| compound | space group | system | measured | functional | remark | formation energy from the elements [eV atom⁻¹] |
|---|---|---|---|---|---|---|
| Hf4O4TeS3 | Amm2 | - | - | r2SCAN+D3(BJ) | - | -2.73 |
| BaSrCaFeO6 | F-43m | - | - | DFT-LDA | doubtful: it includes the strain energy of another functional's geometry | -2.45 |
| Ru4Au5 | I4/mmm | - | - | DFT (PBEsol) | - | 0.30 |
| Cs4MoS4 | P-43m | - | - | MACE-MPA-0 (machine-learned potential) | - | -0.92 |
| HfCrIr6 | P4/mmm | - | - | MACE-MPA-0 (machine-learned potential) | - | -0.49 |
| LaYLu2O6 | P4/mmm | - | - | SCAN | doubtful: it includes the strain energy of another functional's geometry | -3.30 |
| Fe3Zn | Fm-3m | - | - | DFT-LDA | doubtful: it includes the strain energy of another functional's geometry | 0.09 |
| Co2AgS4 | Fd-3m | - | - | HSE06 hybrid DFT | doubtful: it includes the strain energy of another functional's geometry | -0.37 |
| Fe3Rh5 | P4/mmm | - | - | r2SCAN+rVV10 | doubtful: it includes the strain energy of another functional's geometry | -0.01 |
| C2N4O4Te3 | C2/c | - | - | r2SCAN+D3(BJ) | - | 0.40 |
| Sc2WMo | P4mm | - | - | DFT (PBEsol) | - | 0.05 |
| MgLa2TiO6 | R-3 | - | - | DFT (PBEsol) | - | -3.39 |
| Li2V2Se3S | P3m1 | - | - | DFT-LDA | doubtful: it includes the strain energy of another functional's geometry | -1.12 |
| In5PSb4 | Cmmm | - | - | DFT (PBEsol) | - | 0.11 |
| RhRu7 | Fm-3m | - | - | SevenNet-0 (machine-learned potential) | - | 0.01 |
| NaHf2Cl6 | P-31m | - | - | SevenNet-0 (machine-learned potential) | - | -1.62 |
| Na2TlPSe4 | I-42m | - | - | optPBE-vdW | - | -0.62 |
| TiV2Fe | Immm | - | - | MACE-MPA-0 (machine-learned potential) | - | -0.16 |
| Zr4WC4 | I4/m | - | - | PET-OMat-S (machine-learned potential) | - | -0.72 |
| C5H4Br2OS2 | C2/c | - | - | r2SCAN+D3(BJ)-ATM | - | -0.21 |
| CsNa2As | Fm-3m | - | - | RPA@r2SCAN | doubtful: it includes the strain energy of another functional's geometry | -0.44 |
| SnB2O3F2 | P31m | - | - | r2SCAN meta-GGA | - | -2.54 |
| In3Ga2BSb6 | P3m1 | - | - | PET-OMAD-S (machine-learned potential) | - | 0.12 |
| MgYAu2 | P63/mmc | - | - | r2SCAN meta-GGA | - | -0.83 |
| inverse Heusler Mn2CoSi | - | - | - | RPA@PBEsol | doubtful: it includes the strain energy of another functional's geometry | -0.32 |
| CuZn4O5 | Immm | - | - | MACE-MPA-0 (machine-learned potential) | - | -1.24 |
| Al2Cu | I41/amd | - | Al2Cu (I4/mcm): formation enthalpy = -9.75 kcal/mol (298 K) | DFT (PBEsol) | - | -0.10 |
| CsNa2VSe4 | I-42m | - | - | PET-MAD-S 1.6+D3(BJ) (machine-learned potential) | - | -1.14 |
| ZrSi3 | Pm-3m | - | - | DFT (PBEsol) | - | -0.25 |
| In3AsSb2 | P-3m1 | P3m1 ordering, 17% unlike pairs | - | DFT-LDA | doubtful: it includes the strain energy of another functional's geometry | -0.01 |
| SrAuBi | P4/nmm | - | - | r2SCAN meta-GGA | - | -0.72 |
| AlHf2NbO8 | I-4m2 | - | - | SevenNet-l3i5 (machine-learned potential) | - | -2.99 |